Simulation summary

compound	space group	case	functional	formation enthalpy [eV atom⁻¹]	measured
Li2Pt	Fm-3m	-	DFT-PBE	-0.23	-
CsLu5Se8	C2/m	-	r²SCAN+rVV10	-2.08	-
NaMnVO4	Cc	-	PBE+U	-2.32	-
ZrFeH3	Cmcm	-	DFT-PBEsol	-0.46	-
CsTl2Bi3Te6	P-3m1	-	r²SCAN+rVV10	-0.48	-
Li2MgGe	P6_3/mmc	-	DFT-PBE	-0.33	-
Ir2Zn2In	I4/mmm	-	DFT (r2SCAN)	-0.23	-
Be2PtS3	P4_2/mmc	-	DFT (r2SCAN)	-0.96	-
Yb2SiO4	C2/m	-	DFT (r2SCAN)	-3.20	-
Ba3In2O6	I4/mmm	-	DFT (r2SCAN)	-2.41	-
CdFeF6	P-31c	-	r²SCAN+U	-2.24	-
LiPdCrF6	P-31c	-	DFT-PBE	-2.23	-
Cs3PdSn3Bi	P21/m	-	DFT-PBE	-0.38	-
K3W4O13	I4/mmm	-	DFT (r2SCAN)	-2.32	-
SmMgAu2	Fm-3m	-	DFT-PBE	-0.76	-
CsBaLuI6	P-31c	-	DFT-PBE	-1.56	-
CsCl-type TaRu	-	NSP calculation	DFT (r2SCAN)	-0.31	-
Na2CaH4	Cmmm	-	DFT (r2SCAN)	-0.33	-
PdHg	P6_3/mmc	-	DFT (r2SCAN)	-0.05	PdHg (P4/mmm): formation enthalpy = -11.3 kcal/mol, or -0.245 eV/atom
TmCoO3	Pnma	-	DFT-PBE	-2.33	-
KSrOsO4	P4/nmm	-	DFT (r2SCAN)	-1.96	-
ZrSnSe4	Imm2	-	optB86b-vdW	-0.85	-
FeOsO4	P-42_1m	-	r²SCAN+U	-1.43	-
K2NiF4-type SrLaCoO4	I4mm	-	DFT (r2SCAN)	-2.71	-
LiFeF6	R-3	-	PBE+U	-2.31	-
K4BeP2	R-3m	-	r²SCAN+rVV10	-0.51	-
tetragonal potassium azide	-	-	hybrid DFT (HSE06)	-0.06	formation enthalpy = -0.33 kcal/mol
BaPd3Si2	Imma	-	DFT (r2SCAN)	-0.72	-
AgP4Br	P-1	-	DFT (r2SCAN)	-0.15	-
ZrOSe	R-3m	-	r²SCAN+rVV10	-2.63	-
FeSbO4 (ferric antimonate)	Cm	-	r²SCAN+U	-1.68	-
Rb2PtS5	P21/m	-	r²SCAN+rVV10	-0.76	-